GaAlAs2 (Pmm2, no. 25) by DFT-r2SCAN => mass density 4.485 g/cm^3, mean nearest-neighbour (NN) spacing 2.454 Å, unit-cell edge length a 4.013 Å, b-axis lattice constant 12.04 Å, c-axis lattice parameter 5.667 Å, average distance from the As site to its 4 nearest neighbors 2.456 Å
K2GeBr4 (C2/m, no. 12), (001) biaxial strain, ε = +0.5% by DFT-r2SCAN => distance from Ge to its farthest first-shell neighbor 2.858 Å, out-of-plane strain ε⊥ for the (001) orientation -0.356 %
HgCdSe2 (Cm) by r2SCAN+D3(BJ)+SOC => volume 28.6 Å^3/atom
CaAuF5 (P-1), -1% biaxial strain in the (001) plane by DFT-r2SCAN => softest optical mode frequency at q = 0 (negative if unstable) 43.95 cm⁻¹, ε∞ (isotropic average) 2.283, isotropically averaged refractive index n(λ → ∞) 1.511